According to DFT (PBEsol), Ti substituting for Fe in LiFeW2O8 (No. 15) (1/4 substitution) (remark: not the ground state) has a net spin magnetic moment per cell of 14 Bohr magnetons and a largest local spin magnetic moment μ_spin of 3.708 Bohr magnetons.
At the CAM-B3LYP level, a neutral Sb interstitial in CsKAgSb (No. 11) (supercell size: 32 atoms) shows a net spin magnetic moment per cell of 1 Bohr magnetons and a largest local spin magnetic moment μ_spin of 0.251 Bohr magnetons.